According to HSE06 ΔSCF on r2SCAN geometries, the complex formed by an Al substitutional on Hf and H at an interstitial site (Al_{Hf}–H_{i}) in monoclinic HfO2 (charge -2, atom: Hf with 7 O at 2.07 to 2.32 Å and 1 H at 2.12 Å, 2.1 Å from the defect) (remark: such values missed their lab check, which had only other elements; the frozen core may make Hf's shifts 10 to 20% too large) has a Hf 4f core-level shift relative to the perfect crystal of -0.71 eV.